Simulation summary

At the DFT-PBE level, a sheet of Bi6Te6SeS2 (remark: doubtful: it includes the strain energy of another functional's geometry) shows an enthalpy of mixing from the two-dimensional end members Bi₂Te₂Se and Bi₂Te₂S of the same structure type of 2.249 meV/atom.